First-principles data

The (0001) face of BaSrCa2Si2O8 (P-3, trigonal) was studied in r2SCAN (remark: perhaps lowered by a distortion), where its specific surface energy equals 0.79 J/m^2. Within r2SCAN, the (100) face of chalcopyrite cadmium germanium diphosphide is found to have a specific surface energy of 0.82 J/m^2. The (01-18) face of zirconium niobium carbide Zr3NbC4 (R-3m, rhombohedral) was studied in r2SCAN, where its specific surface energy equals 1.58 J/m^2. The (110) face of Fe5Si2B (I4/mcm, tetragonal) was studied in r2SCAN, where its specific surface energy equals 2.19 J/m^2. The (210) face of mercury ferrite (Fd-3m, cubic) was studied in r2SCAN (remark: may be polar), where its specific surface energy equals 0.95 J/m^2. Within r2SCAN, the (101) face of magnesium manganese sulfide MgMn2S4 (I41/amd, tetragonal) is found to have a specific surface energy of 0.75 J/m^2. Within r2SCAN, the (40-1) face of titanium vanadium carbide Ti2V3C4 (C2/m, monoclinic) is found to have a specific surface energy of 2.14 J/m^2. Within r2SCAN+rVV10, the (105) face of Mg5Se4S (Immm, orthorhombic) is found to have a specific surface energy of 0.53 J/m^2. The (102) surface of CaNiN (P42/mmc) (no spin) was studied in r2SCAN, where its specific surface energy equals 1.54 J/m^2. Within r2SCAN, the (112) face of barium magnesium silicide BaMg4Si3 (P4/mmm, tetragonal) is found to have a specific surface energy of 0.88 J/m^2. The (021) surface of PaCl5 (C2/c) was studied in r2SCAN+rVV10, where its specific surface energy equals 0.14 J/m^2. Within r2SCAN, the (110) face of Cu2MnAl Heusler alloy is found to have a specific surface energy of 1.58 J/m^2.